Simulation summary

reaction Ru(dmbd)(CO)3* → Ru(dmbd)(CO)2* + CO* on Al/Ru-terminated RuAl(110), dmbd: 2,3-dimethylbutadiene
functional: harmonic transition-state theory on r2SCAN+rVV10//rev-vdW-DF2
remark: the same calculation in rev-vdW-DF2 missed its lab check on barriers; the slab's lower magnetic state isn't used
log₁₀ of the forward rate constant kf (s⁻¹) at 200 °C: 12.2
log₁₀ of the forward rate constant kf (s⁻¹) at 300 °C: 12.3
log₁₀ of the forward rate constant kf (s⁻¹) at 400 °C: 12.4
log10 of the reverse rate constant in s⁻¹ at 300 °C, per site at unit coverages: -0.9
log10 of the fraction of gas-phase collisions with the surface that lead to reaction at 300 °C: 0.0

bare Ir(111), ordered monolayer of the phosphonic acid C18H39O3P (R-PO(OH)2 → RPO3H* + ½ H2, R = octadecyl), 4.49 molecules per nm², 2 per cell
functional: rev-vdW-DF2
remark: not checked against measurements; a thicker slab probably binds a little more strongly; a proton has passed between the heads, so the equation gives their average form
reaction energy per molecule relative to the uncoated surface and gas-phase molecules (negative = favorable): -2.64 eV
reaction energy per unit area relative to the uncoated surface and gas-phase molecules (negative = favorable): -11.9 eV/nm²

the reaction SiH3N(CH3)2* → N(CH3)2* + SiH3* on Si-terminated NbSi2(10-12) precovered with 16.3 F per nm², 1.53 nm² cell
functional: RPBE//rev-vdW-DF2
remark: the surface itself rearranges; it may split as it lands; the layer has a lower arrangement that the search missed; a structure isn't fully relaxed; the layer rearranges into a higher form than its reference, and a lower one may exist; may include a further rebuilding of the surface; the barrier may be too low, as DFT didn't follow the whole path
activation energy from the adsorbed reactant: 2.67 eV

Pt(111)/wz-Al₀.₆₇Sc₀.₃₃N(0001)/Pt(111) heterostructure under short-circuit conditions, film 8 cation layers thick, zigzag-chain ordering of the rarer cation, fcc Pt coherently strained to the film, abrupt monodomain model, top electrode's interface-facing metal layer fully substituted by Ti, P pointing away from the bottom interface
functional: RPBE on r2SCAN+rVV10 geometries
remark: not checked against measurements; an electrode reconstructed
internal electric field along the film normal (positive along the polarization): -4.6 MV/cm

Si₂Ge≡Ge• centre near the SiO₂/relaxed Si₀.₅Ge₀.₅(001) interface, 1.4 Å into the Si0.5Ge0.5 from interface 1, total charge 0, reaction: Ge• + HF → Ge-F + H
functional: LC-ωPBE + transition-state theory with a kT/h prefactor
remark: one path at one site in one model; the released atom ends up bonded, not free; not checked against measurements
base-10 logarithm of the zero-point-corrected forward rate in s⁻¹ at 125 °C: -9.0
base-10 logarithm of the zero-point-corrected forward rate in s⁻¹ at 400 °C: 0.2
common logarithm of the zero-point-corrected back-reaction rate in s⁻¹ at 125 °C: -3.3
common logarithm of the zero-point-corrected back-reaction rate in s⁻¹ at 400 °C: 3.5

α-quartz GeO₂, Si_{Ge} defect, charge 0, C2 symmetry, local vibrational mode: the 2nd highest of 10
functional: DFT-r2SCAN
remark: its lab check passed, but had no case like this; may lie within the host's longitudinal optical band
ν_harm: 1019 1/cm
harmonic frequency with the defect's ²⁸Si replaced by ³⁰Si: 1012 1/cm

bare tetragonal SrTiO3(001), TiO2-ended, ordered monolayer of the sulfonic acid C12H26O3S (R-SO3H → RSO3* + H*, R = dodecyl, H* on a surface anion), 3.3 molecules/nm², 1 per cell
functional: r2SCAN+rVV10 on rev-vdW-DF2 geometries
remark: this kind of calculation missed its lab check; such changes were mostly too negative
vacuum level shift ΔE_vac on coating, excluding band bending: -1.06 eV

hexagonal La2O3 (space group P-3m1), F on O's site next to Hf on La's site, in its lowest form at each charge
functional: DD-r2SCAN
remark: not checked against measurements
relaxation volume for q = +2, EF at the VBM: -6.4 Å3
relaxation volume of the defect with charge +2, electron chemical potential at the CBM: -5.4 Å3
biaxial strain coefficient of the formation energy ((001) plane, tensile strain positive) in charge state +2, Fermi energy at the valence-band maximum: 99 meV/%
strain sensitivity of the defect formation energy under [100] uniaxial tensile stress, signed minimum over orientations (q = +2, Fermi level at VBM): 0 meV/%
maximum strain derivative of the defect formation energy over orientations, uniaxial tension along [100], charge state +2, Fermi level at the VBM: 57 meV/%

Cl* on Si-terminated NiSi₂(111) with PF₃* preadsorbed at a coverage of 1.7 nm⁻², surface cell area 1.15 nm²
functional: optB88-vdW//rev-vdW-DF2
remark: the same calculation in rev-vdW-DF2 missed its lab check on clean surfaces; an adsorbed state may be short-lived
energy of adsorption (negative = exothermic): -3.67 eV
change in adsorption energy relative to the clean surface (positive = weaker binding): -0.10 eV

untwisted (0°) GaS bilayer with AbbA BccB interlayer registry, strain: +2% biaxial, stacking order: bottom → top, anions: uppercase
functional: HSE06-D3(BJ) on r2SCAN+rVV10 geometries
remark: not checked against measurements
out-of-plane potential difference (top minus bottom, in vacuum): -1.2 mV

perovskite BaTiO3 with 1 Bi for Ba and 1 K for Ba in 8 formula units, lowest arrangement found, stress-free, space group Cm, pseudocubic axes a ≤ b ≤ c, single domain at 0 K and fixed strain
functional: DFT-PBEsol
remark: the same calculation in r2SCAN+rVV10 missed its lab check; a very soft mode makes the permittivity uncertain along one axis; functionals give different space groups; the cell is polar, so this may be a frozen ferroelectric's response
directionally averaged static relative permittivity εr: 376
εs along a: 550
total (electronic + ionic) dielectric constant along b: 550
c-axis static κ: 22.2

Al₄Sb₃As (space group P4̄3m), Ir_{Al} defect, atomically ordered alloy
functional: r2SCAN+rVV10
net atomic charge of Ir from Bader analysis, defect charge state +2: -0.52 e
net atomic charge of Ir from Bader analysis, defect charge state +1: -0.52 e

wurtzite AlN:Zr with 6.25% cation-site substitution and 2.08% of cation sites vacant for charge compensation, film orientation (0001), biaxial strain +2%, one Al₄₄Zr₃N₄₈ SQS, switching path: uniform, via layered hexagonal
functional: HSE06 on r2SCAN+rVV10 geometries
calculated Eg (at the transition state): 3.71 eV

N atom migration along the coincidence-matched Ir(111)/TiN(111) heterointerface with Ti-terminated TiN, 16:13 coincidence cell, rotation angle 13.9°, TiN strained by 0.8% and 0.8%
functional: DFT-PBEsol
remark: the same calculation in r2SCAN missed its lab check; an idealized interface
N interstitial migration barrier along [1̄01]: 2.19 eV
N interstitial migration barrier along [12̄1]: 2.19 eV

non-crystalline In-Ga oxide of metal composition In:Ga = 1:2, O atom (neighbours Ga at 1.81 Å (which has 4 O), Ga at 1.85 Å (4 O), Ga at 1.91 Å (4 O)), quenched structure 7, no defects
functional: r2SCAN ΔSCF
remark: not checked against measurements; a learned potential made the glass
O 1s core-level shift (CLS) from the mean O binding energy in the pristine film: 0.41 eV

titanium-doped α-Ga₂O₃ (R-3c), 6.25% Ga-site substitution, 2.6×10²¹ cm⁻³, dopants neutral and periodically arranged, cell fixed at undoped r2SCAN, Wyckoff site symmetry 1, no SOC
functional: DFT-r2SCAN
remark: not checked against measurements; another form is close in energy, and other methods may prefer it; one dopant per cell can't show mixed charge states
number of free charge carriers in the host bands per impurity atom: 0.00

InAl3As4 (space group P-43m), C on In's site, an ordered alloy
functional: r2SCAN with HSE06 band edges
remark: this method missed its lab check
(1+/0) charge transition level above the VBM: 1.30 eV
(1+/0) charge transition level below the CBM: 0.85 eV
(0/1−) charge transition level above the VBM: 1.67 eV
(0/1−) charge transition level below the CBM: 0.48 eV

(Li, Y) co-doped layered hexagonal ZnO with 16.7% Li and 16.7% Y on the cation sites, layers held flat, fully relaxed, single Zn₃₂Li₈Y₈O₄₈ SQS
functional: DFT-PBEsol
remark: not checked against measurements
unit-cell parameter a: 3.490 Å
c lattice parameter: 4.535 Å

a single In adatom at an A step (with a square microfacet) of Hf(0001)
functional: RPBE
remark: the same calculation in r2SCAN+rVV10 missed its lab check on barriers; the slab's magnetism may be an artefact
activation energy for adatom hopping on the upper terrace: 0.118 eV
activation energy for step descent via the exchange mechanism, starting at the upper edge: 0.673 eV
additional step-edge barrier for exchange descent, taken as descent saddle energy minus terrace saddle energy: 0.612 eV

non-crystalline Ga-Zn oxide of metal composition Ga:Zn = 1:1, O atom (bonded to 3 Ga; 2.77 Å from the defect) at an O vacancy holding two H (charge +2; as one H on metal and a hydroxyl; the missing O was bonded to 2 Ga and 1 Zn; nearest metals Ga at 1.9 Å, Ga at 1.9 Å, Ga at 3.5 Å, Zn at 3.8 Å and Ga at 3.8 Å)
functional: HSE06 on r2SCAN geometries
remark: such values missed their lab check; a learned potential made the glass; includes a lasting rearrangement of the glass
C_Q (e²qQ/h) of ¹⁷O: 4.50 MHz

cubic BN, B_{N} defect, spin magnetic moments of 0 and 1 μB in charge states +4 and +3, respectively
functional: DD-r2SCAN
remark: one charge is never the lowest (negative U); an unsure charge correction; such values missed their lab check
Franck–Condon energy EFC in final charge state +4, from the ground-state geometry of initial charge state +3: 1.79 eV
HR factor, q = +4, starting at the q = +3 geometry: 23
effective harmonic phonon energy of the q = +4 potential energy curve in the +4/+3 configuration coordinate diagram: 73 meV
Franck–Condon energy EFC in final charge state +3, from the ground-state geometry of initial charge state +4: 1.80 eV
HR factor, q = +3, starting at the q = +4 geometry: 23
effective harmonic phonon energy of the q = +3 potential energy curve in the +4/+3 configuration coordinate diagram: 76 meV

wurtzite GaN (space group P63mc), Mn on Ga's site next to a vacancy of Ga, charge -2, spin 3/2, about Cs symmetry, nucleus: N with 1 Mn at 1.72 Å and 2 Ga at 1.94 Å, 1.72 Å from the atom with the most spin
functional: r2SCAN on HSE06 geometries
remark: may be spin-contaminated
¹⁴N nuclear quadrupole coupling constant: -0.79 MHz
Voronoi atomic spin population ρ: -0.216 electrons

ferroelectric TaLiO₃, Cu_{Ta} defect
functional: DFT-r2SCAN
net atomic charge of Cu from Bader analysis, defect charge state +3: 1.45 e
net atomic charge of Cu from Bader analysis, defect charge state +2: 1.47 e
net atomic charge of Cu from Bader analysis, defect charge state -2: 1.51 e
net atomic charge of Cu from Bader analysis, defect charge state -3: 1.28 e
net atomic charge of Cu from Bader analysis, defect charge state -4: 0.91 e

(011̄2) facet of InF₃, reaction In* + 3 F* + NMe3(g) → In vacancy + InF3(NMe3)(g) at a top In atom (originally bonded to 6 F), 1.17 nm² surface cell
functional: ωB97M-V//r2SCAN+rVV10
remark: not checked against measurements
overall reaction energy per atom removed: 3.12 eV